First-principles data

formula, symmetry, case, method, remark, result
VSi2, P6222, "free-standing 0.97 nm diameter [2-1-10] nanowire, 27 atoms per repeat, as V9Si18, 300 K, current along the wire", RPBE on rescaled r2SCAN geometries, not checked against measurements; partly reconstructed from the ideal cut, Sharvin conductance 3.43 G₀; ballistic conductance per unit area 0.348 ×10¹⁵ S/m²; ballistic conductance per unit area normalised by its bulk value 0.836; conductivity relative to bulk at the same constant relaxation time 0.906; majority-spin fraction of the ballistic conductance 48 %
adsorbate-free Cu (100) facet, -, "surface Cu atom (bonded to 8 Cu, and to Si and I of the adsorbate; 0.1 Å above the adsorbate-free surface's top heavy atom; one of 2 alike) beside reacted SiH2I2 (split into SiH2 (on Cu) and 2 × I (on Cu)), areal coverage of 0.99 per square nanometer", r2SCAN on r2SCAN+rVV10 geometries, other products may be lower, "atoms-in-molecules (AIM) charge on Cu in the ground state -0.01 e; Cu Bader charge (core-hole state, incl. hole charge) 0.51 e"